* In-for-Ga substitution in a freestanding monolayer of GaS: HSE06 (remark: such sites, shapes and spins missed their lab check) total magnetic moment (spin only) in charge state +2 0.0 Bohr magnetons, dNN(In–S), q = +2 2.37 Å, QB(In) at q = +2 1.30 e, total magnetic moment (spin only) in charge state +1 1 Bohr magnetons, dNN(In–S), q = +1 2.45 Å, QB(In) at q = +1 1.00 e